First-principles data

Within r²SCAN+rVV10, the tetragonal CuAl₂(110)/trigonal Se(101̄0) interface is found to have a shortest distance across of 2.43 Å and an interface dipole of 0.221 eV.
Pm-3m FeCo(110) on Pm-3m SrTiO3(110) was studied in r²SCAN+rVV10, where its shortest distance across equals 2.07 Å and its interface dipole equals 1.15 eV.
Fm-3m Pt(111) on I4/mmm Sr4P2O(101) was studied in r²SCAN+rVV10, where its shortest distance across equals 2.29 Å and its interface dipole equals 4.59 eV.
the tetragonal NbAs(101)/cubic ScNiSb(110) interface was studied in r²SCAN+rVV10, where its shortest distance across equals 2.28 Å and its interface dipole equals 0.473 eV.
the tetragonal LiOH(001)/rhombohedral LaAlO₃(011̄2) interface was studied in r²SCAN+rVV10, where its shortest distance across equals 0.994 Å.
Within r²SCAN+rVV10, the hexagonal TaS₂(0001)/hexagonal Al₅C₃N(0001) interface is found to have a shortest distance across of 2.48 Å and an interface dipole of 1.76 eV.
the hexagonal Pd₂Si(0001)/cubic CeO₂(111) interface was studied in r²SCAN+rVV10, where its shortest distance across equals 1.70 Å and its interface dipole equals 0.0186 eV.
the cubic TiN(100)/rhombohedral KPrS₂(101̄4) interface was studied in r²SCAN+rVV10, where its shortest distance across equals 2.72 Å and its interface dipole equals 0.231 eV.
Within r²SCAN+rVV10, Fm-3m DyH2(110) on I4/mmm Ba2ZrS4(001) is found to have a shortest distance across of 2.64 Å and an interface dipole of -0.538 eV.
the cubic Bi₂Ru₂O₇(110)/SiC(110) (F4̄3m) interface was studied in r²SCAN+rVV10, where its shortest distance across equals 1.33 Å and its interface dipole equals -0.460 eV.
the cubic TiN(100)/orthorhombic BaCu₂Se₂(100) interface was studied in r²SCAN+rVV10, where its shortest distance across equals 1.86 Å and its interface dipole equals -1.45 eV.
Within r²SCAN+rVV10, Fm-3m Rh(100) on F-43m TiCoSb(100) is found to have a shortest distance across of 2.42 Å and an interface dipole of 1.25 eV.